CH$_2$CCHCCH on Mo(110) by detailed balance with unit sticking on r2SCAN+rVV10//rev-vdW-DF2 (remark: the same calculation in rev-vdW-DF2 missed its lab check on binding energies) -> log10 of the desorption rate constant in s⁻¹ (200 °C) -49.4, log10 of the desorption rate constant in s⁻¹ (300 °C) -37.3, log10 of the desorption rate constant in s⁻¹ (400 °C) -28.8
pristine (100) surface of TiN, H2O adsorbed on a full inhibitor layer of 3-hexyne (bound by hexyne → C6H9* + ½ H2; 2.8 per nm²), supercell area 1.78 nm², p$_{gas}$ = 10 Pa by transition-state theory on optB88-vdW//r2SCAN+rVV10 (remark: r2SCAN+rVV10 missed its lab check on layers' densities and losses) -> log10 of the equilibrium fractional coverage by the intact molecule, ignoring reactions (250 °C) -2.9
the gas-phase reaction GeMe3(OSiH3) → GeMe3 + OSiH3 by a collision-limit estimate on ωB97M(2)//PBE0-D3(BJ) (remark: not checked against measurements) -> log10 of an upper bound on the high-pressure rate constant in s⁻¹ (200 °C) -34.2, log10 of an upper bound on the high-pressure rate constant in s⁻¹ (300 °C) -25.0, log10 of an upper bound on the high-pressure rate constant in s⁻¹ (400 °C) -18.5
β-Si$_3$N$_4$(0001) with surface group densities of 6.0 nm⁻² (OH) and 6.0 nm⁻² (NH), reaction N-H* + Hf(NMe2)4 → N-Hf(NMe2)3* + HNMe2 (Hf(NMe2)4 = tetrakis(dimethylamido)hafnium), surface cell area 1.50 nm² by optB88-vdW//r2SCAN+rVV10 (remark: r2SCAN+rVV10 missed its lab check on barriers; from a constrained structure, not a true saddle; the slab has a lower form) -> activation barrier (from the adsorbed state) 0.68 eV, transition-state energy (relative to the separated reactants) -0.50 eV